First-principles data

compound & symmetry & case & theory & remark & ω_max(Γ) [cm^-1] & experiment \\
\hline
AuInSTe & No. 9 & - & MACE-MPA-0 (machine-learned potential) & without LO-TO splitting & 338 & - \\
ZrAuGe2 & No. 123 & - & HSE06 & without LO-TO splitting & 214 & - \\
MgPd2Ga & No. 123 & - & vdW-DF-cx & without LO-TO splitting & 298 & - \\
S & No. 154 & - & rVV10 & doubtful: it relaxed to a cell whose proportions differ from the given one's by over 8%; without LO-TO splitting & 472 & S (orthorhombic (rhombic), Fddd): highest zone-centre phonon = 473 cm⁻¹ (polycrystal, 300 K, Raman-active Ag internal mode, Raman scattering) \\
HfPtNiZn & No. 216 & +2% biaxial strain parallel to (111) & PET-OMat-S (machine-learned potential) & without LO-TO splitting & 184 & - \\
KCuO & No. 63 & - & r2SCAN & without LO-TO splitting & 628 & - \\
Cs5AuI4 & I4/mmm & - & r2SCAN & without LO-TO splitting & 75 & - \\
ordered K0.5Na0.5AgC2N2 & No. 10 & pressurized to 8 GPa & PBEsol & without LO-TO splitting & 2185 & - \\
Mg2Nb2Zr & No. 139 & with the lattice vectors of Mg2Hf2Zr & PET-OMAD-S (machine-learned potential) & without LO-TO splitting & 185 & - \\
MgHg2ZnTe4 & P3m1 & - & PET-OMat-S (machine-learned potential) & without LO-TO splitting & 248 & - \\
La2PtAl3 & R-3m & at 1 GPa & PET-MAD-S 1.6 (machine-learned potential) & without LO-TO splitting & 300 & - \\
TiCr5 & No. 12 & -2.4% biaxial strain in (010), no Poisson relaxation & MACE-MPA-0 (machine-learned potential) & without LO-TO splitting & 322 & - \\